Q: What does transition-state theory on r2SCAN+rVV10 (no better than guessing on published processes) give for the initial uptake of bis(ethylcyclopentadienyl)ruthenium after the inhibitor acetic acid (100 Pa; a layer with a one-molecule gap in each cell wherever it stays) on bare Ru(0001) vs. a-HfO2 (6.7 OH/nm²) (at 10 Pa precursor) (remark: this method missed its lab check on sticking probabilities; first steps on ideal surfaces, not a film's selectivity; one patch of a glass that a learned potential made; this approach missed its lab check on selectivity; uptake on HfO2 is rough; uptake on Ru(0001) is rough)?
A: The log10 of the relative uptake rate on Ru(0001) versus HfO2 at 150 °C is 21.6, the log10 of the relative uptake rate on Ru(0001) versus HfO2 at 250 °C is 17.0 and the log10 of the relative uptake rate on Ru(0001) versus HfO2 at 350 °C is 14.2.